DFT results

LiF2H in P6_3/mmc, neutral V_Li center, 32-atom cell, from the pure elements | mBEEF | formation enthalpy 7.62 eV
Ti2TaRu6Al3 in P-3m1, neutral V_Al center (site 1 of 2), 36-atom cell, from the pure elements | HSE06 hybrid DFT (remark: doubtful: it includes the strain energy of another functional's geometry) | formation enthalpy 5.94 eV